Computed values

Calculations on Ag substituting for Ru at the Σ3 (111)[1-10] symmetric tilt grain boundary in CsCl-type RuAl (one solute atom per 0.62 nm²) with r2SCAN (remark: not checked against measurements) yield a solute binding energy at the most stable site relative to a substitutional site in bulk RuAl, negative if bound of 0.30 eV.